DFT results

Ta2O5 (Pbam) | r2SCAN meta-GGA (remark: doubtful: it includes the strain energy of another functional's geometry) | relative energy E_rel (reference: Pmm2 structure) 72.24 meV atom⁻¹
Pb2ZrTiO6 (R3m) | PW91 | relative energy E_rel (reference: Pmm2 structure) 4.26 meV atom⁻¹